DFT results

| Compound | Case | Theory | Remark | Mean bond distance of the stretching bonds [Å] |
|---|---|---|---|---|
| hydroxylated MgO(111), with 13.1 bridging OH per nm² | band of the Mg-O stretch of OH bonded to three Mg (2 modes per cell) at the reacting site after the step O-H* + MoO2Cl2 → O-MoO2Cl* + HCl, 0.9 nm² cell | DFT-PBEsol | the product may have lower forms | 2.001 |